HSE06 + SOC predicts that hole-type charge carriers in orthorhombic sodium thallium oxide (Na3TlO2) (space group Pnma) has a Seebeck coefficient at 300 K (doping 1e+18 per cm³) of 699 μV/K, a Seebeck coefficient at 300 K (doping 1e+19 per cm³) of 501 μV/K, a Seebeck coefficient at 300 K (doping 1e+20 per cm³) of 302 μV/K and a Seebeck coefficient at 300 K (doping 1e+21 per cm³) of 109 μV/K.
HSE06 predicts that matlockite-type PbIF has an electronic permittivity of 5.29, a refractive index of 2.30, a birefringence of 0.364, a reflectance below the gap of 0.155 and an electronic polarisability of 11.1 Å³ per formula unit.
r2SCAN+U gives rhombohedral aluminum chromium fluoride (AlCrF6) (space group R-3) (at a temperature of 600 K) a cubic forces at classical thermal displacements percent of harmonic of 22, a four phonon percent of heat carrying phonons scattering of 12 and a tunnelling percent of conductivity of 9.
r2SCAN + SOC predicts that hole-type charge carriers in orthorhombic calcium tin oxide (Ca2SnO4) (space group Pbam) has a Seebeck coefficient at 300 K (doping 1e+18 per cm³) of 776 μV/K, a Seebeck coefficient at 300 K (doping 1e+19 per cm³) of 578 μV/K, a Seebeck coefficient at 300 K (doping 1e+20 per cm³) of 381 μV/K and a Seebeck coefficient at 300 K (doping 1e+21 per cm³) of 194 μV/K.
r2SCAN gives monoclinic Nd2Ta2O7Cl2 (space group C2/m) (at a temperature of 600 K) a median speed (heat carriers along the worst direction) of 1.9 km/s and a median lifetime (heat carriers along the worst direction) of 7.4 ps.
r2SCAN+rVV10 predicts that Ag2SnTeSe2 (space group Cmc21) has a non-polar reference's energy above the crystal of 110 meV/atom.
r2SCAN gives monoclinic CuV(PO4)2 (space group P2_1/m) (at a temperature of 600 K) a lattice thermal conductivity (a) of 2.7 W/(m K), a lattice thermal conductivity (b) of 3.8 W/(m K) and a lattice thermal conductivity (c) of 3.4 W/(m K).
r2SCAN + SOC gives conduction electrons in monoclinic calcium magnesium gallium nitride (CaMg2Ga2N4) (space group Cm) a highest power factor over relaxation time (300 K) of 1.9 ×10¹⁰ W/(m K² s), a highest power factor over relaxation time (600 K) of 5.3 ×10¹⁰ W/(m K² s) and a highest power factor over relaxation time (900 K) of 9.4 ×10¹⁰ W/(m K² s).